First-principles data

## ZrTi4Mn in No. 12, (010)-oriented surface, d_slab = 8.9 Å
DFT-PBEsol results
work function Φ: 4.15 eV

## Au8Ag3, thin film exposing the (100) face, slab thickness ca. 13 Å, Miller indices {510} referred to the underlying cubic lattice
HISS results
work function Φ: 4.75 eV

## TiAl5 in No. 12, (010)-oriented surface, d_slab = 12.8 Å
DFT-PBEsol results
work function Φ: 3.99 eV

## NbSeTe in No. 160, two-dimensional (2D) nanosheet, 1L nanosheet
HSE06+D3(BJ) results
remark: doubtful
work function Φ: 5.49 eV

## Zr5Ru in No. 12, (100)-oriented surface, d_slab = 15.4 Å
optB88-vdW results
work function Φ: 2.97 eV

## pyrite-type rhodium dioxide, (110)-oriented surface, d_slab = 3.4 Å
mBEEF results
work function Φ: 5.76 eV

## Ti6Al2O in No. 164, (0001)-oriented surface, d_slab = 4.6 Å
DFT-PBEsol results
work function Φ: 4.53 eV

## Ni5AsTe2, Bi(As) in a sheet, 1-in-4 replacement
r2SCAN+rVV10+SOC results
work function Φ: 4.38 eV

## MnNi3Ga2 in No. 164, (10-10)-oriented surface, d_slab = 10.5 Å
hybrid DFT (HSE06) results
remark: doubtful
work function Φ: 4.58 eV

## Ti3AsSe3 in No. 176, (0001)-oriented surface, d_slab = 8.8 Å
DFT-PBEsol results
work function Φ: 4.49 eV

## VMoSi, thin film exposing the (10-10) face, thickness ≈ 12 Å, indices referred to the ordered cell
HSE12 results
work function Φ: 4.58 eV

## Ta6Ru5Rh in No. 12, (100)-oriented surface, d_slab = 18.7 Å
DFT-PBEsol results
work function Φ: 4.63 eV

## Sc6As5Se in No. 12, (010)-oriented surface, d_slab = 11.5 Å
DFT-PBEsol results
work function Φ: 4.09 eV

## W4Mo2C3 in Cm, (010) surface, 18.0 Å film
DFT (r2SCAN) results
work function Φ: 4.55 eV

## Nb3MoRu in No. 63, (110)-oriented surface, d_slab = 8.7 Å
vdW-DF-cx results
work function Φ: 3.58 eV

## YNiAu in P21/c, (001) surface, 6.8 Å film
DFT (r2SCAN) results
work function Φ: 3.79 eV

## kotulskite (palladium monotelluride) in No. 194, (10-10)-oriented surface, d_slab = 14.4 Å
HSE03 results
work function Φ: 4.96 eV

## SrZn, thin film exposing the (001) face, about 12 Å thick, with mercury in place of the outermost zinc
optPBE-vdW results
work function Φ: 3.02 eV

## Ni6BSn2 in No. 225, (111)-oriented surface, d_slab = 4.3 Å
hybrid DFT (HSE06) results
remark: doubtful
work function Φ: 4.78 eV

## SrScHfPt2 in No. 119, (100)-oriented surface, d_slab = 4.5 Å
DFT (r2SCAN) results
work function Φ: 3.00 eV

## ordered Ta0.1Nb0.9 in No. 123, (101)-oriented surface, d_slab = 6.4 Å
hybrid DFT (HSE06) results
work function Φ: 3.52 eV

## Ni3Cu2Ga in No. 65, (100)-oriented surface, d_slab = 5.5 Å
hybrid DFT (HSE06) results
work function Φ: 4.80 eV

## Sc5HfZn6 in No. 65, (010)-oriented surface, d_slab = 20.9 Å
DFT (r2SCAN) results
work function Φ: 3.88 eV

## BaPdInSn2 in I4mm, (100) surface, 4.8 Å film
DFT (r2SCAN) results
work function Φ: 3.59 eV

## Ru3CoNi2 in Cm, (010) surface, 6.5 Å film
DFT-PBEsol results
work function Φ: 4.71 eV

## HfZrNb2Si2 in I4mm, (100) surface, 3.8 Å film
hybrid DFT (HSE06) results
work function Φ: 3.74 eV

## SrLaNiO4 in No. 107, (100)-oriented surface, d_slab = 9.5 Å
HSE12 results
remark: doubtful: this k-mesh is coarse for a metal
work function Φ: 4.77 eV

## PdNi in P3m1, (11-20) surface, 4.0 Å film
hybrid DFT (HSE06) results
remark: doubtful
work function Φ: 4.38 eV

## Y4RuIr2 in No. 166, (0001)-oriented surface, d_slab = 15.5 Å
HSEsol results
work function Φ: 2.87 eV

## Nb2RuTe4 in C2/m, (110) surface, 7.1 Å film
DFT (r2SCAN) results
work function Φ: 4.79 eV

## W in Pm-3n, (110) surface, 15.1 Å film
DFT (LDA) results
work function Φ: 4.53 eV
expt.: W (phase not stated): work function 5.25 eV (single crystal, (110) face, 298 K, cleaned by flashing to 2100 K, field emission electron beam)

## La2RhPtP2 in No. 187, (11-20)-oriented surface, d_slab = 6.2 Å
DFT-PBEsol results
work function Φ: 3.61 eV